[ωB97X-D3(BJ)] TS structure for the gas-phase reaction between HfI4 and Si(NH2)(OSiH3)3 forming Hf(NHSi(OSiH3)3)I3 with loss of HI, singlet path; second reactant: a molecular model of an amino group on oxide; surface modeled: silicon oxynitride (remark: another of the model's groups binds in the highest saddle, which may lie too low): magnitude of the imaginary vibrational frequency = 415 cm^-1, hafnium–oxygen interatomic distance for the additional bond joining the reactants = 2.28 Å, Hf-O Mayer bond order (extra bond between the reactants) = 0.35, Hirshfeld fragment charge (first reactant) = 0.06 e